1. Lu2Zn17 (R-3m), r2SCAN structure: PBEsol average carrier speed at the Fermi level 7.49 ×10⁵ m/s
2. gas-phase ion-pair formation e⁻ + Ir(CO)(NH3) → Ir(NH3)⁻ (as loosely held pieces) + CO⁺ + e⁻: CCSD(T)//ωB97X-D3(BJ) (remark: not checked against measurements) thermochemical threshold at 0 K 16.54 eV
3. amorphous Al2O3 with 7.2 OH/nm², MoOCl4 adsorbed on a full inhibitor layer of acetylacetone (enol) (bound by Hacac + OH* → C5H7O2* + H2O; 3.6 per nm²), supercell area of 1.11 nm²: transition-state theory on rev-vdW-DF2//r2SCAN+rVV10 (remark: not checked against measurements; one patch of a glass that a learned potential made; the adsorbed precursor is ionized, so this holds only at about one per cell; the slab has a lower form; with estimated vibrations) activation energy of non-dissociative desorption at 400 °C (Arrhenius) 0.64 eV, log10(k_des/s⁻¹) for molecular desorption at 250 °C 10.4, log10(k_des/s⁻¹) for molecular desorption at 400 °C 11.8, log10(k_des/s⁻¹) for molecular desorption at 550 °C 12.6
4. amorphous SiO2 with 4.1 OH/nm², reaction O-H* + Ru(acac)3 → O-Ru(acac)2* + Hacac (Ru(acac)3 = tris(acetylacetonato)ruthenium) at a full inhibitor layer of (dimethylamino)trimethylsilane (bound by SiMe3(NMe2) + H* → SiC3H9* + C2H7N; 2.8 per nm²), supercell area of 1.45 nm²: rev-vdW-DF2//r2SCAN+rVV10 (remark: not checked against measurements; from a constrained structure, not a true saddle; one patch of a glass that a learned potential made; the slab has a lower form) ETS relative to the separated reactants 3.26 eV